amorphous SiO2 with 4.1 OH per nm², reaction [C5H13O2Si]* + Ru(tmm)(CO)3 → [C5H13O2Si]Ru(tmm)(CO)2* + CO (Ru(tmm)(CO)3 = tricarbonyl(trimethylenemethane)ruthenium) at a full inhibitor layer of trimethoxy(propyl)silane (bound by Si(nPr)(OMe)3 + H* → SiC5H13O2* + CH4O; 2.8 per nm²), less one molecule per cell,, 1.45 nm² cell | optB88-vdW//r2SCAN+rVV10 (remark: not checked against measurements; one patch of a glass that a learned potential made; the slab has a lower form) | reaction energy before product desorption, relative to the separated reactants: 0.69 eV | ΔE_r for non-interacting reactants going to non-interacting products: 0.78 eV
the aqueous cleavage of the Si-C bond of Si(CH3)3-CH3 (a cluster model of a low-k organosilicate) by HF2⁻, 3 further explicit waters, etchant at 1 mol/L, direct path with no adduct | ωB97M-V/C-PCM//B3LYP-D4 (remark: this method missed its lab check; the change with temperature is unreliable; B3LYP-D4 and ωB97M-V disagree, so the saddle may be misplaced) | log₁₀(k_TST/s⁻¹) per bond (80 °C, [etchant] = 1 M): -15.9
Hf₀.₅Zr₀.₅O₂:La (Pca2₁, 6.25% cation-site substitution, 1.56% of O sites vacant for charge balance), unstressed, disorder represented by a single Hf₁₅Zr₁₅La₂O₆₃ quasirandom cell | r2SCAN+rVV10 | ECN(La): 6.5 | mean bond distance of La to its bonded neighbours: 2.393 Å | ECN(Hf): 6.7 | mean bond distance of Hf to its bonded neighbours: 2.133 Å | ECN(Zr): 6.5 | mean bond distance of Zr to its bonded neighbours: 2.141 Å
c-Si, substitutional O (O_Si), charge 0, C2v symmetry, local vibrational mode: the 2nd highest of 2, mostly of atoms other than the defect's O | r2SCAN meta-GGA | harmonic vibrational wavenumber: 547 cm-1 | vibrational wavenumber in the harmonic approximation using a cell with 64 sites and a single k point: 545 cm-1 | harmonic wavenumber after ¹⁶O → ¹⁸O isotopic substitution of the defect's oxygen: 545 cm-1
wurtzite AlN with Ti on 4.17% of the cation sites and C on 4.17% of the anion sites, unstressed, disorder represented by a single Al₄₆Ti₂C₂N₄₆ quasirandom cell | r2SCAN meta-GGA (remark: the same calculation in r2SCAN+rVV10 missed its lab check) | k_t^2: 6.6 %
reaction star-C4* → CCC* + C* on Si-terminated PtSi(011) (axes b < a < c), star-C4: three bare carbon atoms around a fourth | harmonic transition-state theory on r2SCAN+rVV10//rev-vdW-DF2 (remark: the same calculation in rev-vdW-DF2 missed its lab check on barriers; the surface itself rearranges) | log₁₀ of the forward rate constant k_f (s⁻¹) at 200 °C: 6.3 | log₁₀ of the forward rate constant k_f (s⁻¹) at 300 °C: 7.5 | log₁₀ of the forward rate constant k_f (s⁻¹) at 400 °C: 8.4 | 300 °C reverse rate constant per site at unit coverages, log10(k/s⁻¹): -0.9
isolated Ca⁰–Re⁰ atom pair, lowest electronic state obtained, classical binary collision, repulsive part of the potential only, calcium on rhenium at rest, incident energy in the lab frame | scalar-relativistic r2SCAN (remark: not checked against measurements) | −(1/N)(dE/dx)_n at E = 122 eV: 147 eV Å² | −(1/N)(dE/dx)_n at E = 365 eV: 280 eV Å² | −(1/N)(dE/dx)_n at E = 1215 eV: 520 eV Å² | −(1/N)(dE/dx)_n at E = 3646 eV: 820 eV Å²
hexagonal CuHf₅Sb₃ (P6₃/mcm), r2SCAN-relaxed structure | HSE06 + Boltzmann transport with a constant mean free path (remark: the same calculation in r2SCAN missed its lab check; so anisotropic that a polycrystal's value can lie far from the mean) | ordinary R_H (B ∥ a, B → 0, 295 K): 3.36 ×10⁻¹⁰ m³/C | 295 K low-field ordinary Hall coefficient (B along c, electrons negative, holes positive): -20.6 ×10⁻¹⁰ m³/C | orientationally averaged weak-field ordinary Hall coefficient at 295 K: -4.62 ×10⁻¹⁰ m³/C
solid In(Me)3, P42/n phase, molecular solid, 8 formula units in each primitive cell | rev-vdW-DF2 (remark: this method missed its lab check on differences between like compounds; probably too high, as the crystal has no thermal expansion or disorder; the crystal has an imaginary mode; a very soft mode may overstate the entropy and pressure) | entropy change on sublimation at 298 K and 1 bar: 181 J/(mol K)
gas-phase dissociative ionization e⁻ + MoO(OMe) → Mo(OMe)⁺ + O + 2 e⁻ | B2GP-PLYP-D3(BJ)//ωB97X-D3(BJ) (remark: not checked against measurements) | thermochemical threshold at 0 K: 13.99 eV
isolated Si⁰–Mo⁰ atom pair, lowest-energy state found, zero impact parameter, as a function of c.m. collision energy | scalar-relativistic r2SCAN (remark: not checked against measurements) | closest-approach distance at 1 eV: 1.751 Å | closest-approach distance at 3 eV: 1.664 Å | closest-approach distance at 10 eV: 1.490 Å | closest-approach distance at 30 eV: 1.275 Å | closest-approach distance at 100 eV: 1.011 Å | closest-approach distance at 300 eV: 0.760 Å
baddeleyite (ZrO₂), Cu dopant on a Zr site (Cu_Zr), ground-state structure at each charge state q | HSE06 hybrid DFT (remark: not checked against measurements) | P_min (q = -3, E_F at VBM), lowest principal value of the elastic dipole tensor P_ij (P > 0 for expansion): 1.7 eV | elastic dipole tensor, middle principal component, q = -3, E_F at VBM, positive if the defect expands the lattice: 8.4 eV | most positive principal value of the elastic dipole tensor for charge state -3, Fermi level pinned at the VBM (positive for an expansive defect): 17.6 eV